| Compound | Symmetry | System | Method | Remark | Result |
|---|---|---|---|---|---|
| monoclinic CuRuCo6Ta4 | Cm | - | vdW-DF | - | DOS near EF (about ±0.4 eV) 1.288 states/eV per atom; degree of spin polarisation around EF -6.01 %; largest local magnetic moment (spin contribution) 0.745 μ_B |
| hexagonal CrCa3N3 | P63/m | 5 GPa | r2SCAN | doubtful | DOS near EF (about ±0.4 eV) 0.341 states/eV per atom; degree of spin polarisation around EF 63.18 % |
| trigonal InSc2Y3P6 | P3m1 | - | WC | - | DOS near EF (about ±0.4 eV) 0.174 states/eV per atom |
| orthorhombic Ni3Hf2Si4 | Cmce | (001)-plane biaxial strain: +3% | PBE | - | DOS near EF (about ±0.4 eV) 0.433 states/eV per atom; energy relative to the unstrained structure 22.32 meV per atom; average of the two in-plane principal stresses (tension taken as positive) 8.342 GPa |
| Au5Ni3Sn8 | P-3m1 | - | r2SCAN | - | DOS near EF (about ±0.4 eV) 0.378 states/eV per atom |
| trigonal Co6MgSi4Ge2 | P3m1 | (0001)-plane biaxial strain: +2% | r2SCAN | - | DOS near EF (about ±0.4 eV) 0.390 states/eV per atom; energy relative to the unstrained structure 12.89 meV per atom; average of the two in-plane principal stresses (tension taken as positive) 7.643 GPa |
| hexagonal ReMoW2S8 | P-6m2 | - | PBE+D3(BJ) | - | DOS near EF (about ±0.4 eV) 0.254 states/eV per atom |
| orthorhombic Ta5Zr2TiSi4 | Cmm2 | -3% uniaxial strain parallel to [010] | r2SCAN | - | DOS near EF (about ±0.4 eV) 0.545 states/eV per atom; uniaxial stress (tension positive) -9.784 GPa |